Calculated properties

* Al2O3/In0.5Ga0.5As(001) stack (As-terminated substrate), In atom (bonded to 3 As at 2.55 to 2.56 Å; 4.2 Å from the defect's centre; 5.7 Å into the In0.5Ga0.5As from the interface) at O on As's site with added H (charge +2; 3.0 Å into the In0.5Ga0.5As from the interface) in a stack: r2SCAN ΔSCF on HSE06 geometries (remark: atoms' shifts narrowly missed their lab check; one small model of the interface; the alloy is an ordered stand-in) In 3d BE shift vs. the same atom without the defect 0.79 eV
* amorphous In-Ga-O with In:Ga = 3:1, In atom (neighbours O at 2.13, 2.14, 2.16 and 2.18 Å; H at 1.77 Å; nearest metal In at 3.18 Å; 1.77 Å from the defect) at interstitial H (charge -1; as H on metal; nearest metals In at 1.8 Å, In at 2.0 Å, Ga at 3.3 Å, Ga at 3.4 Å and Ga at 3.5 Å): LAK ΔSCF on r2SCAN geometries (remark: not checked against measurements; a learned potential made the glass; usually not the lowest form at this charge; includes a lasting rearrangement of the glass; without the cell's charged background, about 0.2 eV higher per unit of positive charge) In 3d binding energy relative to the average for indium in the defect-free film -0.11 eV